## loss of one H atom from adsorbed CH₂CHC(CCH)CHC to the Ru(101̄5) surface, leaving CHCHC(CCH)CHC* and H*
rev-vdW-DF2 results
remark: not checked against measurements
reaction energy (each species adsorbed separately): -0.05 eV

## surface reaction MoO₂(C₂H₄)I_ads → MoO₂I_ads + C₂H₄_ads over Mo(110)
rev-vdW-DF2 results
remark: this method puts whole depositions too far uphill; a bond is so stretched that an adsorbate may be little more than its pieces
reaction energy (each species adsorbed separately): -0.41 eV